{"formula": "Ca2NiTeO6", "sg": "No. 14", "xc": "r²SCAN+U", "ΔEf [eV per atom]": -2.24}
{"formula": "HoAlO3", "sg": "Pnma", "xc": "DFT-r2SCAN", "ΔEf [eV per atom]": -3.68}
{"formula": "Zr8C4O3", "sg": "No. 166", "xc": "DFT-r2SCAN", "ΔEf [eV per atom]": -1.75}
{"formula": "ZrHg", "sg": "P4/mmm", "xc": "r²SCAN+rVV10", "ΔEf [eV per atom]": -0.28}
{"formula": "CdZnSi2As4", "sg": "No. 82", "xc": "r²SCAN+rVV10", "ΔEf [eV per atom]": -0.22}
{"formula": "A15 Mo3Si", "sg": "Pm-3n", "measured": "formation enthalpy -113 kJ/mol", "xc": "DFT-PBEsol", "ΔEf [eV per atom]": -0.37}
{"formula": "Ti3C2As", "sg": "No. 194", "xc": "DFT-r2SCAN", "ΔEf [eV per atom]": -1.01}
{"formula": "BiMn16Si15O48", "sg": "No. 1", "xc": "r²SCAN+U", "ΔEf [eV per atom]": -2.62}